crystal & case & theory & remark & result \\
\hline
F occupying the oxygen site in amorphous 2:1:1 In-Ga-Zn oxide & O site originally coordinated by two Zn (1.91, 1.95 Å) and two In (2.18, 2.28 Å), Fermi level at the CBM, relative to ½F2 and ½O2 & HISS & a learned potential made the glass; not checked against measurements; one site in one model & E_f (q = +1) -0.62 eV \\
F on O's site in amorphous Ga-Zn oxide (Ga:Zn = 1:1) & at an O site originally bonded to Ga at 1.92 Å, Ga at 1.96 Å, Zn at 2.00 Å, Zn at 2.21 Å, Fermi level at the conduction band minimum, against ½F2 and ½O2 & hybrid DFT (HSE06) & a learned potential made the glass; not checked against measurements; one site in one model; the ion has left its site, so it's more like an interstitial near a neutral vacancy & E_f (q = -1) 0.70 eV \\
O2 interstitial in amorphous In-Ga oxide with a cation ratio of In:Ga = 2:1 & at a site beside a void where it rests at charge 0 as a triplet O2 molecule, with O bonded to In at 2.60 Å, and O bonded to In at 2.54 Å, Fermi level at the conduction band minimum, against O2 gas & hybrid DFT (HSE06) & a learned potential made the glass; not checked against measurements, and a related check on crystals missed; without dispersion; one site in one model; includes a lasting rearrangement of the glass & E_f (q = 0) 0.81 eV; E_f (q = -1) 0.05 eV; E_f (q = -2) -0.88 eV \\
CH2CHCHCHCHCH/Cu(111) adsorption system & - & RPBE//rev-vdW-DF2 & the same calculation in rev-vdW-DF2 missed its lab check & formation energy ΔE_f with respect to gaseous CH4 and H2 9.12 eV \\